First-principles data

GGA-PBEsol predicts that the (11-20) surface plane of CGa<sub>2</sub>O (space group R3m, no. 160) (8.2 Å thin film) has a mean distance to the nearest neighbour of 1.917 Å, a distance between the film's outermost nuclei of 7.065 Å and a shortest distance between two atoms of 1.855 Å.

GGA-PBEsol gives CaSn3Te4 (space group Pm-3m) a density of 6.023 g/cm³, a mean distance to the nearest neighbour of 3.150 Å, a lattice constant a of 6.299 Å, a mean distance from Sn to its 6 nearest neighbours of 3.150 Å and a mean distance from Ca to its 6 nearest neighbours of 3.150 Å.